Computed values

SiHBr* dissociation to SiBr* + H* over Si-terminated TiSi(210) (lattice constants b < c < a) was studied in r2SCAN+rVV10//rev-vdW-DF2 (remark: not checked against measurements), where its reaction energy relative to isolated adsorbed species, without coadsorbate interactions equals 0.25 eV.
Within r2SCAN molecular dynamics, one impact of a neutral 15 eV Ar atom on bare monoclinic HfO2(-111) slab (incident along the normal, aimed at a point 0.1 Å from the middle of the widest gap between the top atoms, on a line that passes 0.30 Å from O 2.0 Å below the top and 1.78 Å from Hf 1.5 Å below the top, slab at 0 K, depths below the host's highest atom, negative above it) (remark: one trajectory, not a mean) is found to have an instantaneous penetration depth of the projectile at 50.9 fs of 0.61 Å, an instantaneous penetration depth of the projectile at 69.4 fs of 0.13 Å, an instantaneous penetration depth of the projectile at 82 fs of -0.52 Å, an instantaneous penetration depth of the projectile at 93.4 fs of -1.17 Å, an instantaneous penetration depth of the projectile at 104.3 fs of -1.82 Å and an instantaneous penetration depth of the projectile at 115.1 fs of -2.47 Å.
Within r2SCAN+rVV10, monoclinic HfO2 (P21/c) alloyed with Y and Ta at 6.25% and 6.25% of the metal sites, respectively (in-plane lattice fixed to the polar phase's (001) plane at 0% biaxial strain, most stable orientation of this phase, one Hf28Y2Ta2O64 special quasirandom structure) is found to have an average QTAIM atomic charge of Y of 2.23 e, an average QTAIM atomic charge of Hf of 2.72 e, an average QTAIM atomic charge of Ta of 3.04 e and an average QTAIM atomic charge of O of -1.36 e.
Within r2SCAN+rVV10 with HSE06 band edges, Cl in an interstitial position in As1 In1 (remark: a lower state may be missing; this method missed its lab check) is found to have a highest stable charge q of 1 e and a q_min (lowest stable charge state) of 0.00 e.
β-Ga2O3 (C2/m) with substitutional Hf_Ga at a concentration of 1.6×10²¹ cm⁻³ (4.17% of Ga sites) (charge-neutral periodic doping, site bonded to 6 oxygen atoms, cell fixed to the undoped r2SCAN lattice, dopant site symmetry m, no spin-orbit interaction) was studied in HSE06 on r2SCAN geometries (remark: not checked against measurements), where its rigid-band Fermi level above the CBM of the pristine host at the same electron density equals 1.371 eV and its electronic density of states at E_F from the undoped band structure, rigidly filled with the same number of conduction electrons equals 2.2e+21 per eV per cm³.
SiHF3* on NiSi(010) (Ni/Si termination, cell with b < a < c) was studied in optB88-vdW//rev-vdW-DF2 (remark: the same calculation in rev-vdW-DF2 missed its lab check on binding energies; some starts fell apart, so it may be short-lived), where its harmonic free energy of adsorption at 10 Pa and 200 °C equals 0.78 eV, its harmonic free energy of adsorption at 10 Pa and 300 °C equals 1.02 eV and its harmonic free energy of adsorption at 10 Pa and 400 °C equals 1.25 eV.
An O atom (bonded to 2 In, 1 Ga and 1 Zn; 3.49 Å from the defect) at interstitial H (charge -1; as H on metal; nearest metals In at 1.9 Å, In at 2.0 Å, Ga at 2.8 Å, Ga at 3.0 Å and In at 3.5 Å) in amorphous In-Ga-Zn oxide (In:Ga:Zn = 3:2:1) was studied in r2SCAN meta-GGA (remark: not checked against measurements; a learned potential made the glass; the structure isn't a minimum in HSE06; usually not the lowest form at this charge; without the cell's charged background, about 0.2 eV higher per unit of positive charge; with the core hole its sign may differ), where its initial-state O 1s binding energy relative to the average for oxygen in the defect-free film equals -0.33 eV and its initial-state O 1s core-level binding energy shift relative to the same atom in the defect-free structure equals 0.06 eV.
F at an interstitial site in amorphous In-Ga-Zn oxide (In:Ga:Zn = 4:2:3 at. ratio) (fluoride site in the -1 state, F–cation distances 2.14 Å (Zn), 2.26 Å (In), 2.30 Å (In), E_F at the CB edge, vs. ½F2) was studied in HISS (remark: a learned potential made the glass; not checked against measurements; one site in one model), where its energy of formation for charge state -1 equals -4.04 eV.